Simulation summary

At the LDA on PBEsol geometries level, O atoms randomly occupying interstitial sites in Co [P63/mmc, No. 194] (3.1 per 100 lattice sites, begun with parallel moments) shows a density of states at the Fermi level of 0.92 states/(eV atom). According to PBEsol on HSE06 geometries, a calcium dopant on an aluminum site next to an oxygen vacancy (CaAl–VO) in corundum (Al2O3) (charge 0, spin 1/2, about C1 symmetry, nucleus: Al with 5 O at 1.80 to 1.97 Å, 2.91 Å from the atom with the most spin) has an e²qQ/h of ²⁷Al of 3.57 MHz and a N↑ − N↓ in the atom's Voronoi cell of 0.154 electrons. At the HSE06 level, a rhodium dopant on a silicon site (RhSi) in beta-Si3N4 [P63/m, No. 176] (charge -1, spin 1, about C1 symmetry, nucleus: Si with 4 N at 1.66 to 1.76 Å, 2.91 Å from the atom with the most spin) (remark: the isotropic part lacks core polarization) shows a ²⁹Si A-tensor principal component of least magnitude of -2.75 MHz, a ²⁹Si A-tensor principal component of second-largest magnitude of -3.88 MHz and a ²⁹Si A-tensor eigenvalue of greatest magnitude of -4.67 MHz. According to r²SCAN, Sr on Al's site in GaAl3P4 [P-43m] (an ordered alloy) has a Bader charge of the Sr atom in charge state +1 of 1.44 e and a Bader charge of the Sr atom in charge state -1 of 1.40 e. According to harmonic transition-state theory on optB88-vdW//rev-vdW-DF2, CH2C* dissociation into CH2* and C* on Si-terminated HfSi(210), cell axes b < c < a (remark: the same calculation in rev-vdW-DF2 missed its lab check on barriers; the surface itself rearranges) has a base-10 logarithm of the per-site reverse rate constant in s⁻¹ at 300 °C and unit coverages of -0.5. At the rev-vdW-DF2 level, the reaction Ti(CH3CH(CH3)O)3* → TiO(CH3CH(CH3)O)2* + CH3CHCH3* on N/Ti-terminated TiN(100) (remark: this method missed its lab check) shows an activation energy from the adsorbed reactant of 0.90 eV. According to LAK on r2SCAN geometries, an O atom (bonded to 3 In and 1 Ga at 1.85 to 2.26 Å) in amorphous oxide of In and Ga in the atomic ratio 1:5 (defect-free, quenched sample 3) (remark: such values missed their lab check; a learned potential made the glass) has a nuclear quadrupole coupling constant C_Q of ¹⁷O of -1.57 MHz. According to binary-encounter-Bethe (BEB) theory on G0W0 levels//ωB97X-D3(BJ), gaseous B(AsH3) (name: (arsine)boron) (remark: this method missed its lab check) has a maximum total ionisation cross section by electron impact of 8.42 Å². At the DD-r2SCAN level, C on N's site next to C on N's site in BN [F-43m] (in its lowest form at each charge) (remark: not checked against measurements) shows a lowest principal value of the force dipole tensor at defect charge q = 0 (positive when it dilates the crystal) of -9.6 eV, a median of the three elastic dipole tensor eigenvalues for the defect with charge 0 (positive when the crystal tends to expand) of 15.2 eV and a maximum eigenvalue of the elastic dipole tensor Pij for q = 0 (positive = expansive) of 21.7 eV. At the PW6B95-D3(BJ)//ωB97X-D3(BJ) level, the protonolysis reaction PtF6(g) + H2O2(g) → Pt(OOH)F5(g) + HF(g) (remark: the same calculation in ωB97M-V missed its lab check on activation energies; strong spin-orbit coupling is left out) shows a ΔH‡ (298 K, triplet path, vs. separated reactants) of -103.4 kJ/mol. According to r2SCAN+rVV10, Mg4 cluster adsorbed on monolayer MoSe2 (lowest heaped or upright form) has a smallest Mg-Mg separation within the cluster of 2.89 Å, a shortest distance to a surface Se atom of 2.74 Å, a cluster net charge from Bader analysis of 2.50 e, a Hirshfeld net spin population N↑ − N↓ of the cluster of 0.0 μB and an adhesion energy from a single-point free-cluster reference at the supported geometry (positive if bound) of 1.97 eV. According to PBE0-D3(BJ)//ωB97X-D3(BJ), the entrance-channel complex of the gas-phase W(NH2)3F3 + NH3 → W(NH2)4F2 + HF protolysis (singlet) (remark: not checked against measurements) has a H − H(separated reactants) at 298 K of -23.1 kJ/mol. At the DD-RSH-CAM level, Si on P's site in InAl3P4 [P-43m] (an ordered alloy) (remark: this method missed its lab check on levels) shows a ZPL energy for electron capture by the 0 charge state of 1.75 eV, a relaxation energy for electron capture in charge state 0 of 0.32 eV, an average phonon energy ⟨ħω⟩ for electron trapping at a defect of charge 0 of 36 meV, a lower-bound Huang-Rhys factor for capture of an electron by the defect with charge 0 of 8.7, a configuration-coordinate crossing-point barrier for electron capture by the 0 charge state of 1.64 eV and a luminescence peak if a centre of charge 0 captures an electron radiatively of 1.44 eV. At the PW6B95-D3(BJ) on a saddle from the learned potential OrbMol-v2 level, NiCl2 + SiHCl3 → NiH(SiCl3)Cl2 (gas phase, oxidative addition) (remark: not checked against measurements; DFT didn't confirm this saddle; a far lower saddle may exist) shows a transition-state electronic energy relative to the separated reactants (quintet path, step 1 of 2) of 463.0 kJ/mol and a transition-state electronic energy relative to the separated reactants (quintet path, step 2 of 2) of 401.7 kJ/mol. According to rev-vdW-DF2, scission of surface-bound SiH3SiH2SiH2 into surface-bound SiH2SiH2 and SiH3 on the Si/Ti termination of Ti5Si3(0001) (remark: not checked against measurements; the program warned about an electronic state; an adsorbate has partly split) has a reaction energy for separately adsorbed reactants and products of -1.20 eV. At the transition-state theory on r2SCAN+rVV10 level, the reaction Si-O + HCl → Si-Cl + H-O of one molecule with one Si-O bond in amorphous Si44O66 cell representing SiOₓ at x = 1.5 (at one 1.63 Å bond picked as typical, with the attacked Si bonded to 3 O and 1 Si, and the leaving O to 2 Si at an angle of 146° to the bond) (remark: not checked against measurements; the glass is a bond-switching model; may be several orders of magnitude too high; rough, as the saddle's unstable mode wasn't resolved; the attacked bond doesn't fully break; no tunnelling or back reaction) shows a log10 rate coefficient (s⁻¹, molecule already at the bond, 25 °C) of -7.8 and a log₁₀ of the pseudo-first-order rate constant per bond in s⁻¹, in equilibrium with gas at 1 bar and 25 °C of -18.7.